DFT results

[SevenNet-l3i5 (machine-learned potential)] CoCu7 [P-6m2, hexagonal]: incompressibility = 185 GPa
[MACE-MPA-0 (machine-learned potential)] As3GaIn5Sb3 [Cm, monoclinic]: incompressibility = 45 GPa